Calculated properties

PrPdAl (P-62m) was studied in r²SCAN, where its ξ0 (clean limit, r2SCAN) equals 411 nm, its λL (clean limit) equals 74 nm, its twice the first moment of the Eliashberg function α²F(ω) in r2SCAN equals 126 meV² and its logarithmic moment ω_log of the Eliashberg spectral function at the r2SCAN level equals 12.5 meV. Sc2Ru12P7 (P-6) was studied in r²SCAN, where its ξ0 (clean limit, r2SCAN) equals 193 nm, its λL (clean limit, r2SCAN) equals 116 nm, its twice the first moment of the Eliashberg function α²F(ω) in r2SCAN equals 366 meV² and its logarithmic average phonon frequency ω_log equals 22.8 meV. Within r²SCAN, Sc5Se6 (C2/m) is found to have a ξ0 (clean limit, r2SCAN) of 2007 nm, a λL (clean limit, r2SCAN) of 59 nm, a twice the first moment of the Eliashberg function α²F(ω) in r2SCAN of 169 meV² and a logarithmic moment ω_log of the Eliashberg spectral function at the r2SCAN level of 18.8 meV. Within r²SCAN, Ca3IrSi3 (Cmcm) is found to have a ξ0 (clean limit, r2SCAN) of 3626 nm, a λL (clean limit, r2SCAN) of 77 nm, a twice the first moment of the Eliashberg function α²F(ω) in r2SCAN of 222 meV² and a logarithmic average phonon frequency ω_log of 20.8 meV. Within r²SCAN, Ti3C2N (Immm) is found to have a ξ0 (clean limit, r2SCAN) of 1265 nm, a λL (clean limit, r2SCAN) of 43 nm, a twice the first moment of the Eliashberg function α²F(ω) in r2SCAN of 1125 meV² and a logarithmic average phonon frequency ω_log of 45.8 meV. Within r²SCAN, Pr3Pt4 (R-3) is found to have a ξ0 (clean limit, r2SCAN) of 3115 nm, a λL (clean limit, r2SCAN) of 86 nm, a twice the first moment of the Eliashberg function α²F(ω) of 38 meV² and a logarithmic moment ω_log of the Eliashberg spectral function at the r2SCAN level of 8.1 meV. Within r²SCAN, Pr2Er3Se6 (C2/m) is found to have a ξ0 (clean limit, r2SCAN) of 2359 nm, a λL (clean limit, r2SCAN) of 56 nm, a twice the first moment of the Eliashberg function α²F(ω) in r2SCAN of 83 meV² and a logarithmic moment ω_log of the Eliashberg spectral function at the r2SCAN level of 12.4 meV. LiPt7 (Fm-3m) was studied in r²SCAN, where its ξ0 (clean limit, r2SCAN) equals 661 nm, its λL (clean limit, r2SCAN) equals 35 nm, its twice the first moment of the Eliashberg function α²F(ω) in r2SCAN equals 86 meV² and its logarithmic moment ω_log of the Eliashberg spectral function at the r2SCAN level equals 12.0 meV. YAu2Si2 (I4/mmm) was studied in r²SCAN, where its ξ0 (clean limit, r2SCAN) equals 5051 nm, its λL (clean limit, r2SCAN) equals 46 nm, its twice the first moment of the Eliashberg function α²F(ω) equals 154.8 meV² and its logarithmic moment ω_log of the Eliashberg spectral function at the r2SCAN level equals 12.6 meV. Within r²SCAN, Dy2Hg3 (I4/mmm) is found to have a ξ0 (clean limit, r2SCAN) of 2448 nm, a λL (clean limit, r2SCAN) of 56 nm, a twice the first moment of the Eliashberg function α²F(ω) in r2SCAN of 29 meV² and a logarithmic moment ω_log of the Eliashberg spectral function at the r2SCAN level of 6.6 meV. Within r²SCAN, Au2HgIn2Sn (R3m) is found to have a ξ0 (clean limit, r2SCAN) of 971 nm, a λL (clean limit, r2SCAN) of 38 nm, a twice the first moment of the Eliashberg function α²F(ω) in r2SCAN of 47 meV² and a logarithmic moment ω_log of the Eliashberg spectral function at the r2SCAN level of 6.3 meV. Sm4RhIn (F-43m) was studied in r²SCAN, where its ξ0 (clean limit, r2SCAN) equals 663 nm, its λL (clean limit, r2SCAN) equals 139 nm, its twice the first moment of the Eliashberg function α²F(ω) in r2SCAN equals 44 meV² and its logarithmic moment ω_log of the Eliashberg spectral function at the r2SCAN level equals 8.5 meV. Zr3Al (Pm-3m) was studied in r²SCAN, where its ξ0 (clean limit, r2SCAN) equals 554 nm, its λL (clean limit, r2SCAN) equals 63 nm, its twice the first moment of the Eliashberg function α²F(ω) equals 147.4 meV² and its logarithmic moment ω_log of the Eliashberg spectral function at the r2SCAN level equals 16.6 meV. Within r²SCAN, ScZr3 (P63/mmc) is found to have a ξ0 (clean limit, r2SCAN) of 564 nm, a λL (clean limit, r2SCAN) of 74 nm, a twice the first moment of the Eliashberg function α²F(ω) of 126.7 meV² and a logarithmic moment ω_log of the Eliashberg spectral function at the r2SCAN level of 15.3 meV. Within r²SCAN, Ho2Pt (Pnma) is found to have a ξ0 (clean limit, r2SCAN) of 465 nm, a λL (clean limit, r2SCAN) of 90 nm, a twice the first moment of the Eliashberg function α²F(ω) in r2SCAN of 49 meV², a logarithmic moment ω_log of the Eliashberg spectral function at the r2SCAN level of 8.2 meV and a pair-breaking current density in the absence of defects of 2.65 MA/cm². HfVB4 (P6/mmm) was studied in r²SCAN, where its ξ0 (clean limit, r2SCAN) equals 3429 nm, its λL (clean limit, r2SCAN) equals 39 nm, its twice the first moment of the Eliashberg function α²F(ω) in r2SCAN equals 967 meV² and its logarithmic average phonon frequency ω_log equals 39.8 meV.